| Crystal | System | Theory | Remark | Zn 2p chemical shift in binding energy, referenced to the average of all Zn sites in the defect-free film [eV] |
|---|---|---|---|---|
| amorphous InGaZnO4 (cooled at 3 K/ps) | Zn atom (neighbours O at 1.91, 1.96 and 2.00 Å; H at 1.64 Å; nearest metal Zn at 2.56 Å; 1.64 Å from the defect) at interstitial H (charge -1; as H on metal; nearest metals Zn at 1.6 Å, Zn at 1.8 Å, Ga at 2.8 Å, Ga at 3.0 Å and In at 3.1 Å) | r2SCAN ΔSCF | not checked against measurements; a learned potential made the glass; usually not the lowest form at this charge; without the cell's charged background, about 0.2 eV higher per unit of positive charge | 0.09 |